Calculations on an In atom (bonded to 5 O at 2.20 to 2.46 Å and 1 Al at 2.89 Å; 1.8 Å from the defect's centre; 1.0 Å into the amorphous In3GaZn2O8 from the interface) at an O vacancy (charge 0; 0.6 Å into the amorphous In3GaZn2O8 from the interface) in a stack of amorphous Al2O3 on amorphous In3GaZn2O8 with PBEsol ΔSCF on HSE06 geometries (remark: atoms' shifts narrowly missed their lab check; one small model of the interface) yield an EB − ⟨EB⟩ for In 3d (average taken inside the amorphous In₃GaZn₂O₈ without the defect) of -0.16 eV, an initial-state term of the In 3d XPS chemical shift, measured from the mean peak position within the amorphous In₃GaZn₂O₈ layer of the model without the defect of 0.17 eV and an In 3d CLS, screening part (ref. mean line inside defect-free a-In₃GaZn₂O₈) of -0.33 eV.
With r2SCAN ΔSCF, we obtain for an In atom (neighbours O at 2.16, 2.20, 2.23, 2.27 and 2.29 Å; H at 1.84 Å; nearest metal Ga at 3.13 Å; 1.84 Å from the defect) at interstitial H (charge -1; as H on metal; nearest metals In at 1.8 Å, In at 1.9 Å, Ga at 2.9 Å, Ga at 3.0 Å and Ga at 3.1 Å) in amorphous In-Ga-Zn oxide (In:Ga:Zn = 3:2:1) (remark: not checked against measurements; a learned potential made the glass; usually not the lowest form at this charge; includes a lasting rearrangement of the glass; without the cell's charged background, about 0.2 eV higher per unit of positive charge) a ΔBE(In 3d) relative to the In mean in the defect-free film of 0.25 eV.
With r2SCAN ΔSCF, we obtain for an In atom (neighbours O at 2.14, 2.21, 2.21, 2.21, 2.28 and 2.29 Å; nearest metal Ga at 3.05 Å; 3.4 Å from the defect) at interstitial H (charge +1; as a hydroxyl; nearest metals Zn at 2.3 Å, Ga at 2.5 Å, In at 2.6 Å, In at 3.4 Å and In at 3.4 Å) in amorphous In-Ga-Zn oxide (In:Ga:Zn = 4:1:1) (remark: not checked against measurements; a learned potential made the glass; includes a lasting rearrangement of the glass; without the cell's charged background, about 0.2 eV higher per unit of positive charge) a ΔBE(In 3d) relative to the In mean in the defect-free film of 0.10 eV.
Calculations on an In atom (neighbours O at 2.03, 2.07, 2.08 and 2.13 Å; nearest metal In at 3.08 Å; 2.61 Å from the defect) at an O vacancy (charge +2; the missing O was bonded to 1 In and 3 Zn; nearest metals Zn at 1.9 Å, Zn at 2.4 Å, Zn at 2.4 Å, In at 2.6 Å and Zn at 3.1 Å) in amorphous InGaZnO_x (In/Ga/Zn molar ratio 2/1/2) with HSE06 ΔSCF on r2SCAN geometries (remark: not checked against measurements; a learned potential made the glass; without the cell's charged background, about 0.2 eV higher per unit of positive charge) yield a ΔBE(In 3d) relative to the In mean in the defect-free film of 1.14 eV.
With LAK ΔSCF on r2SCAN geometries, we obtain for an In atom (with a share of the trapped electrons; neighbours O at 2.13, 2.17, 2.19 and 2.33 Å; nearest metal In at 2.98 Å; 3.35 Å from the defect) at interstitial H (charge -1; as a hydroxyl; nearest metals In at 2.4 Å, In at 2.5 Å, Zn at 2.6 Å, In at 2.7 Å and In at 2.8 Å) in In-Zn-O in the amorphous phase (In:Zn at. ratio 2:1) (remark: not checked against measurements; a learned potential made the glass; it may ionize in a larger cell; metals trap two of the electrons, and in HSE06 such forms are almost never as stable as charge +1; includes a lasting rearrangement of the glass; without the cell's charged background, about 0.2 eV higher per unit of positive charge) a ΔBE(In 3d) relative to the In mean in the defect-free film of -0.28 eV.
With LAK ΔSCF on r2SCAN geometries, we obtain for an In atom (neighbours O at 2.12, 2.17, 2.18 and 2.29 Å; H at 1.82 Å; nearest metal Zn at 2.99 Å; 1.82 Å from the defect) at an O vacancy holding two H (charge 0; as two H on metals; the missing O was bonded to 3 In and 1 Zn; nearest metals In at 2.0 Å, Zn at 2.3 Å, In at 2.5 Å, In at 2.5 Å and Zn at 2.6 Å) in amorphous In-Ga-Zn oxide (In:Ga:Zn = 2:1:3) (remark: not checked against measurements; a learned potential made the glass) a ΔBE(In 3d) relative to the In mean in the defect-free film of 0.01 eV.
Calculations on an In atom (with a share of the trapped electrons; neighbours O at 2.13, 2.13, 2.23 and 2.33 Å; nearest metal In at 2.85 Å; 3.5 Å from the defect) at interstitial H (charge -1; as a hydroxyl; nearest metals Zn at 2.5 Å, In at 2.6 Å, In at 2.9 Å, In at 2.9 Å and In at 3.0 Å) in In-Zn-O in the amorphous phase (In:Zn at. ratio 5:1) with LAK ΔSCF on r2SCAN geometries (remark: not checked against measurements; a learned potential made the glass; it may ionize in a larger cell; metals trap two of the electrons, and in HSE06 such forms are almost never as stable as charge +1; without the cell's charged background, about 0.2 eV higher per unit of positive charge) yield a ΔBE(In 3d) relative to the In mean in the defect-free film of -0.34 eV.
Calculations on an In atom (bonded to 5 O at 1.96 to 2.47 Å; 5.2 Å from the defect's centre; 0.3 Å into the amorphous SiO2 from the interface) at an O vacancy with added N (charge +5; 0.9 Å into the amorphous InGaZnO4 from the interface) in a stack of all-amorphous SiO₂-on-InGaZnO₄ stack with PBEsol ΔSCF on HSE06 geometries (remark: atoms' shifts narrowly missed their lab check; one small model of the interface; includes a wider rearrangement of the stack; an unsure alignment; atoms move off their sites; includes this model's interface dipole) yield an EB − ⟨EB⟩ for In 3d (average taken inside the amorphous InGaZnO₄ without the defect) of 1.24 eV, an initial-state term of the In 3d XPS chemical shift, measured from the mean peak position within the amorphous InGaZnO₄ layer of the model without the defect of 1.05 eV and an In 3d CLS, screening part (ref. mean line inside defect-free a-InGaZnO₄) of 0.19 eV.
With HSE06 ΔSCF on r2SCAN geometries, we obtain for an In atom (neighbours O at 2.10, 2.16, 2.17 and 2.36 Å; H at 1.85 Å; nearest metal Zn at 2.96 Å; 1.85 Å from the defect) at an O vacancy with one H 3.6 Å away (charge -1; as H on metal; the missing O was bonded to 3 In and 1 Zn; the metals nearest to the vacant site are In at 1.7 Å, In at 2.0 Å, In at 2.3 Å, In at 3.5 Å and In at 3.9 Å) in amorphous InGaZnO_x (In/Ga/Zn molar ratio 10/1/1) (remark: not checked against measurements; a learned potential made the glass; it may ionize in a larger cell; metals trap two of the electrons, and in HSE06 such forms are almost never as stable as charge +1; without the cell's charged background, about 0.2 eV higher per unit of positive charge) a ΔBE(In 3d) relative to the In mean in the defect-free film of 0.19 eV.
With PBEsol ΔSCF on r2SCAN geometries, we obtain for In on Ga's site next to interstitial Ga in wurtzite GaN in P63mc (charge +1, atom: In with 4 N at 2.10 to 2.16 Å, part of the defect) (remark: such values missed their lab check, which had only other elements) an In 3d XPS chemical shift vs. In on the Ga site (q = 0) of 0.51 eV.
Calculations on an In atom (bonded to 1 H at 1.80 Å and 4 O at 2.11 to 2.17 Å; bonded to the added H; 1.8 Å into the amorphous InGaZn4O7 from the interface) at an O vacancy with added 2 H (charge +2; 1.4 Å into the amorphous InGaZn4O7 from the interface) in a stack of all-amorphous HfO₂-on-InGaZn₄O₇ stack with r2SCAN ΔSCF on HSE06 geometries (remark: atoms' shifts narrowly missed their lab check; one small model of the interface; includes a wider rearrangement of the stack; atoms move off their sites) yield an EB − ⟨EB⟩ for In 3d (average taken inside the amorphous InGaZn₄O₇ without the defect) of -0.23 eV.
Calculations on palladium on the gallium site in CuAu-type In₀.₅Ga₀.₅As (In and Ga in alternate (001) planes (the real alloy is mostly random), charge +1, atom: In with 4 As at 2.63 to 2.67 Å, 4.0 Å from the defect) with PBEsol ΔSCF on r2SCAN geometries (remark: such values missed their lab check, which had only other elements; one k-point can split like atoms by about 0.3 eV) yield a ΔEB(In 3d) relative to the perfect crystal of 0.09 eV.